Simulation summary

Calculations on Zr2CoNiGeSb (R3m) with r²SCAN with the gap of HSE06, with independent particles yield an optical constant k of the film at 365 nm of 2.81 and a thin-film refractive index (n) at λ = 365 nm of 4.41.
Calculations on Sc3Ni2AuSiSb2 (P3m1, trigonal) with r²SCAN yield a net magnetic moment μ of 0.00 Bohr magnetons per atom.
Calculations on GaAlSe3 (Pnma) with r²SCAN+rVV10 yield a ρ of 4.64 g/cc, a formation energy with respect to competing phases of 4 meV per atom and an atomization energy per atom of 3.82 eV/atom.
Calculations on SrCoSiH (P4/nmm) with r²SCAN yield a ρ of 4.38 g/cc, an atomization energy per atom of 3.88 eV/atom and an electronic DOS g(EF) of 0.277 per eV per atom.
With r²SCAN+D4, we obtain for TeSe4 (Cc, monoclinic) a minimum optical vibrational frequency of 31 1/cm, a highest phonon frequency at Γ with the non-analytical term correction of 283 1/cm, a combined spectral width of the hyperbolic regions of 64 1/cm and a lowest polar phonon frequency of 31 1/cm.
With GGA-PBEsol, we obtain for B4CN2 (I41/amd, tetragonal) a bulk elastic modulus of 319 GPa.
Calculations on Ni2(TeO3)F2 (Pnma, orthorhombic) (temperature: 300) with r²SCAN+U yield a four-phonon contribution to the total scattering rate of heat-carrying phonons at 300 K (BTE, r2SCAN+U) of 3.7 % and a mean free path at which the normalized cumulative κph reaches 0.5 at 300 K in r²SCAN+U BTE calculations of 35.0 nm.
With r²SCAN, we obtain for Sr3Pb2Ti6SnO18 (P3m1) a net magnetic moment μ of 0.00 Bohr magnetons per atom.
Calculations on CdInSeI (R3m) (temperature: 300) with Boltzmann equation in PET-OMat, on a structure that the potential relaxed and DFT didn't yield a mean relative phonon linewidth at 300 K (BTE, machine-learning potential) of 9.90 %.
Calculations on CsCo2S2 (I4/mmm, tetragonal) with r²SCAN yield a ρ of 5.03 g/cc, a formation energy with respect to competing phases of 46 meV per atom, an atomization energy per atom of 3.93 eV/atom and an electronic DOS g(EF) of 0.45 per eV per atom.
Calculations on In4PbBi3 (P4mm, tetragonal) with r²SCAN+rVV10 yield an E_f of 0.01 eV/atom.
Calculations on Zn4Sn3O10 (Pmn21) with DD-RSH-CAM with spin-orbit coupling yield a calculated minimum direct energy gap less the fundamental gap with the dielectric-dependent range-separated hybrid DD-RSH-CAM of 0.00 eV.